1. PdAs2 (C2/c): HSE06 computed band gap 0.78 eV
2. tetragonal Al4Cu (I4/m): r2SCAN computed band gap 0.00 eV
3. Rh3CuIn2 (P4/mmm): HSE06 computed band gap 0.00 eV
4. tetragonal LaNNi (P42/mmc): HSE06 computed band gap 0.00 eV
5. hexagonal AlCdCe3S7 (P63): HSE06 computed band gap 3.23 eV
6. EuF3 (P-3m1): HSE06 computed band gap 4.94 eV
7. Mg6ZnGa2 (C2/m): r2SCAN computed band gap 0.00 eV
8. monoclinic RhRuSe4Ti (Cm): HSE06 computed band gap 0.00 eV
9. Ag2SiTe2Se (Cmc21): HSE06 computed band gap 1.11 eV
10. monoclinic FePdSe4 (C2/m): HSE06 computed band gap 0.00 eV
11. monoclinic CuLi8N3 (C2/m): HSE06 computed band gap 1.40 eV
12. hexagonal CuErSn (P63/mmc): HSE06 (remark: 4f levels left out) computed band gap 0.00 eV